Computed values

Crystal	Space group	Case	Functional	Remark	Formation energy from the elements [eV/atom]	expt.
K3AgCr2O8	P-3m1	-	DFT (PBE)	doubtful: it includes the strain energy of another functional's geometry	-1.77	-
Mg3ZnSe4	Cm	-	SevenNet-l3i5 (machine-learned potential)	-	-1.11	-
Ba8Pb2AsP	Amm2	-	rSCAN	doubtful: it includes the strain energy of another functional's geometry	-0.72	-
BeAg2SiC2	P-6m2	-	rev-vdW-DF2	-	0.60	-
PbSi5C5Sn	P3m1	-	TPSS	doubtful: it includes the strain energy of another functional's geometry	0.14	-
Sn3GeO4	Cm	-	SevenNet-0 (machine-learned potential)	doubtful: it includes the strain energy of another functional's geometry	-1.17	-
GeSSe	C2	-	revPBE+D3	doubtful: it includes the strain energy of another functional's geometry	-0.21	-
Hf3Nb2Al3	P6_3/mcm	-	PET-OMAD-S (machine-learned potential)	-	-0.32	-
cubic CsTlCl3	Fm-3m	-	DFT (PBEsol)	-	-1.59	-
Mn5Sn3	P6_3/mcm	-	MS2	doubtful: it includes the strain energy of another functional's geometry	0.06	-
Ge6O	P-31c	-	WC	doubtful: it includes the strain energy of another functional's geometry	0.05	-
InGaPAs	P3m1	-	PET-OMAD-S+D3(BJ) (machine-learned potential)	-	-0.20	-
SnGeO4	P-3m1	-	rev-vdW-DF2	-	-1.56	-
Rb3PdFeO4	Cmcm	-	PBE+U	-	-1.39	-
Li2CdGeO4	C2/m	-	PBE+D3(BJ)	-	-1.69	-
Ca4BiAs	I4mm	-	WC	doubtful: it includes the strain energy of another functional's geometry	-0.88	-
Sc2Ta2Al3	P6/mmm	-	DFT (PBE)	doubtful: it includes the strain energy of another functional's geometry	-0.33	-
tantalum(IV) telluride	P6_3/mmc	-	SevenNet-l3i5 (machine-learned potential)	doubtful: it includes the strain energy of another functional's geometry	-0.31	-
tungsten(VI) sulfide	P4/ncc	-	rVV10	doubtful: it includes the strain energy of another functional's geometry	-0.42	-
MoSSe	P-6m2	P-6m2 ordered phase, 5% dissimilar pairs	DFT-LDA	doubtful: it includes the strain energy of another functional's geometry	-0.90	-
Fe4CoPtNi2	P4/mmm	-	DFT (PBEsol)	-	-0.07	-
Hf3V3Al6C10	P-3m1	-	PET-OMat-S (machine-learned potential)	-	-0.40	-
D022 TaAl3	I4/mmm	-	DFT (PBE)	-	-0.32	formation enthalpy = -26.1 kcal/mol (298 K)
BaPd2P2	P4/mmm	-	DFT (r2SCAN)	-	-0.90	-
MoReS3Se	P3m1	-	DFT (PBE)	doubtful: it includes the strain energy of another functional's geometry	-0.51	-
Hg3S2Te	C2	P1 ordered phase, 13% dissimilar pairs	PBE+D3(BJ)	doubtful	-0.15	-
Tb2FeGe4	Cmcm	-	DFT (PBE)	-	-0.52	-
KLiSb2F12	R-3m	-	PBE+D3(BJ)	doubtful: it includes the strain energy of another functional's geometry	-2.40	-
Cd3ZnSeTe3	R3m	-	DFT (PBE)	-	-0.49	-
InAlAs2	P-6m2	-	TPSS	doubtful: it includes the strain energy of another functional's geometry	-0.03	-
Sn2GeSiSe8	Cmm2	-	DFT-LDA	-	-0.06	-
Cr4Ir2O9F2	C2/m	-	PBE+U	-	-1.39	-